First-principles data

formula & system & functional & remark & log10(θ) at adsorption-desorption equilibrium for the intact molecule, 400 °C, reactions ignored \\
\hline
amorphous WO3 with an OH density of 4.1 nm⁻², as a model of native W oxide & MoCl5 adsorbed on a full inhibitor layer of acetic acid (bound by AcOH + OH* → C2H3O2* + H2O; 3.4 per nm²), 10 Pa gas pressure, 1.46 nm² cell & transition-state theory on optB88-vdW//r2SCAN+rVV10 & not checked against measurements; one patch of a glass that a learned potential made; with estimated vibrations & -5.9 \\